Compound, Symmetry, Case, Theory, Remark, E_pot(t = 3.63 fs) − E_pot(perfect crystal) [eV], E_pot(t = 5.15 fs) − E_pot(perfect crystal) [eV], E_pot(t = 7.63 fs) − E_pot(perfect crystal) [eV], E_pot(t = 11.66 fs) − E_pot(perfect crystal) [eV], E_pot(t = 17.68 fs) − E_pot(perfect crystal) [eV], E_pot(t = 25.81 fs) − E_pot(perfect crystal) [eV]
gallium phosphide, F-43m, "knocked-on phosphorus atom, primary knock-on atom with 4 bonds to Ga, given 39.1 eV of kinetic energy along [0.32 -0.48 1], 26° from head-on with a bonded neighbor, aimed 1.0 Å wide of the Ga atom 2.1 Å ahead, one 144-atom simulation at 0 K", r2SCAN molecular dynamics, "may be off, as a trajectory didn't conserve energy well", 2.83, 6.40, 14.50, 13.49, 7.46, 12.17